DFT results

formula	symmetry	system	functional	remark	result	measured
hexagonal TiWAlC	P-6m2, hexagonal	33% unlike-species pairs, P-6m2 ordering	PET-MAD-S 1.6 (machine-learned potential)	-	total energy with respect to the P-3m1-ordered phase -91.37 meV atom⁻¹	-
Ca2PbH6	P-3m1	-	SevenNet-0 (machine-learned potential)	-	lowest zone-center optical phonon frequency (negative if imaginary) 56.38 1/cm	-
rhombohedral PbZnSeTe	R3m, rhombohedral	-	DFT-LDA	doubtful	directionally averaged hole effective mass (harmonic mean) 0.454 m_e	-
zinc blende SnGe	-	-	MS2	doubtful: it includes the strain energy of another functional's geometry	ΔE (vs. P3m1 phase) -52.04 meV atom⁻¹	-
orthorhombic Zr₃TiO₈	Pmm2, orthorhombic	-	SevenNet-0 (machine-learned potential)	-	formation energy -3.22 eV/atom	-
cubic HfZrPtAl	F-43m, cubic	-	DFT (PBEsol)	-	volume 17.6 Å3/atom	-
hexagonal GeSiC₂	P-6m2, hexagonal	[0001] axis strained uniaxially by +1%	PBE+D3(BJ)	-	static dielectric constant ε0 15.0	-
tetragonal In	I4/mmm, tetragonal	-	DFT (PBEsol)	-	mass density 7.442 g/cm³; mean nearest-neighbor separation 3.278 Å	density 7.31 g/cm³ (A6, 298 K)
cubic MnNi₂P	Fm-3m, cubic	-	DFT (PBE)	-	lowest zone-center optical phonon frequency (negative if imaginary) 137.4 1/cm	-
rhombohedral ZrTi₂MoN₄	R3m, rhombohedral	+2.4% (10-10) biaxial strain	DFT-LDA	-	DOS near EF (about ±0.2 eV) 0.464 states/eV per atom	-
TaWMoN3	R3	-	PET-MAD-S 1.6 (machine-learned potential)	-	elastic constant C44 123.2 GPa; νH 0.287; longitudinal wave velocity of the polycrystalline aggregate 5.929 km s⁻¹; speed of sound (shear waves, polycrystal) 3.242 km s⁻¹; Debye temperature from elastic constants 494.1 K	-
hexagonal K₃ClBr₂	P-6m2, hexagonal	38% unlike-species pairs, P-6m2 ordering	DFT (PBEsol)	-	volume 33.7 Å3/atom	-
diamond-cubic Ge	Fd-3m	-	MACE-MPA-0 (machine-learned potential)	-	Hill-averaged shear modulus GH 42.40 GPa; Hill Young's modulus EH 106.7 GPa; ΔE (vs. Pm-3m phase) -236.2 meV atom⁻¹; νH 0.258; Vickers hardness predicted by an empirical model 6.402 GPa; longitudinal wave velocity of the polycrystalline aggregate 5.019 km s⁻¹	shear modulus 54.5 GPa (isotropic aggregate from single-crystal elastic data), Young's modulus 130 GPa, Poisson's ratio 0.26 (296 K), microindentation hardness 7.644 GPa, longitudinal speed of sound 5.18 km/s (293 K)
CaHgCl₄	-	two-dimensional (2D) nanosheet	PBE+D3(BJ)	-	E_vac − E_VBM 7.76 eV	-
trigonal HgZnSSe	P3m1, trigonal	-	HSE06 hybrid DFT	-	theoretical direct gap Eg,dir 0.820 eV	-
hexagonal CdZn	P-6m2, hexagonal	-	DFT (PBE)	-	lattice constant a 2.913 Å; c-axis lattice parameter 5.248 Å; mass density 7.652 g/cm³; mean nearest-neighbor separation 2.913 Å	-